CaS2O6 [R3], sheet, 1 layer by HSE06+D3 => energy of cleavage 0.11 J/m²
ScCu5Ga7 intermetallic [Cm], Ga-site Zn (Zn(Ga)) (next to 4 Cu, 9 Ga and 1 Sc), substitution level 1/14 by r²SCAN+SOC (remark: doubtful: it includes the strain energy of another functional's geometry) => substitutional energy -0.09 eV
Ru2PtAg intermetallic [R3m], (11-20) facet, 4.1 Å thick film by PET-OMAD-S (machine-learned potential) => specific surface energy 2.41 J/m²
lanthanum tantalum nitride La3Ta2N6 [I4/mmm], (101) facet, 7.9 Å thick film by optB88-vdW (remark: doubtful) => electron work function 2.79 eV
La5Ga4Al [P4/mmm], (101) surface, 10.9 Å film by vdW-DF2 => calculated electronic band gap 0.00 eV
rubidium sodium mercury bromide RbNaHg2Br6 [R-3] by HSE12s+SOC (remark: doubtful) => reciprocal of the direction-averaged inverse hole effective mass 1.352 m0
Ba3Sr2In4 intermetallic [P-3m1], Sr-site K (K(Sr)), substitution level 1/8 by DFT-r2SCAN => electronic density of states near the Fermi level (within about 0.4 eV) 0.735 states/eV per atom
Hf6Co4Cu5Au intermetallic [Amm2] by DFT-HSE06 => electronic density of states near the Fermi level (within about 0.4 eV) 0.508 states/eV per atom
AlCl3 (aluminium chloride) [R-3] by HLE17 => calculated electronic band gap 6.27 eV
Ag2HgSiS2Se2 [Fmm2], S-site As (As(S)), substitution level 1/8 by DFT-HSE06 => calculated largest energy gap near the Fermi level 0.638 eV, calculated HOMO-LUMO gap 0.000 eV
magnesium beryllium zinc oxide MgBeZn2O4 [I-42m] by BEEF-vdW (remark: doubtful: it includes the strain energy of another functional's geometry) => ΔEf -2.07 eV per atom
Ru5Ir6Co intermetallic [Immm], (001) facet, 17.0 Å thick film by PET-OMat-S (machine-learned potential) => specific surface energy 3.07 J/m²
Bi2Pd intermetallic [Pa-3] by HSE12 => electronic density of states near the Fermi level (within about 0.4 eV) 0.352 states/eV per atom
Hf3PtCu2Zn3 intermetallic [P-62m], (10-10) facet, 17.7 Å thick film by DFT-PBEsol => calculated electronic band gap 0.00 eV
lithium calcium iodide Li2CaI4 [C2/m], (110) facet, 4.3 Å thick film by DFT-PBEsol => ionisation energy 6.35 eV
Ga2AlBAs4 [R3m], (11-20) surface, 7.7 Å film by DFT-HSE06 => ionisation energy 5.50 eV
yttrium nickel fluoride Y2NiF8 [C2/m], (110) facet, 11.0 Å thick film by DFT-PBEsol => ionisation energy 5.13 eV
ordered Sr4As0.5P2.5 [I-4], neutral P vacancy (V(P)) (site 2 of 2), 28-atom host supercell, chemical potentials taken from the elemental phases by DFT (LDA) (remark: doubtful: it includes the strain energy of another functional's geometry) => ΔEf 0.12 eV
W3MoGe2Si6 [C2/m] by DFT-HSE06 => electronic density of states near the Fermi level (within about 0.4 eV) 0.076 states/eV per atom, Voigt–Reuss–Hill shear modulus 200.7 GPa, modulus of elasticity (Hill average) 465.2 GPa, Poisson's ratio (Hill) 0.159
GaAl4BP6 [P1], Al-site Cd (Cd(Al)) (site 2 of 4), substitution level 1/8 by DFT-r2SCAN => length of lattice vector a 3.699 Å, lattice constant b 6.224 Å, lattice parameter c 10.14 Å, mean distance between the dopant and its 4 nearest neighbours 2.528 Å, change in cell volume per atom 1.342 %
bcc Fe [Im-3m], Be substituting for Fe, 1 in 32 by DFT-r2SCAN => length of lattice vector a 2.852 Å, mean distance between the dopant and its 8 nearest neighbours 2.434 Å, change in cell volume per atom -1.228 %
calcium nickel oxide CaNi2O5 [Pmmn] by PBEsol+DMFT => largest screened d-shell local moment in the paramagnetic phase 1.017 μB, largest instantaneous d-shell magnetic moment 1.408 μB
tantalum tungsten titanium carbide Ta2WTiC4, (100) film, thickness ~9 Å, Hf replacing the outermost Ti atoms by DFT-PBEsol => electronic density of states near the Fermi level (within about 0.2 eV) 0.410 states/eV per atom
Hf2PdAu3 [P4mm], (110) surface, 7.4 Å film by DFT-r2SCAN => specific surface energy 1.48 J/m²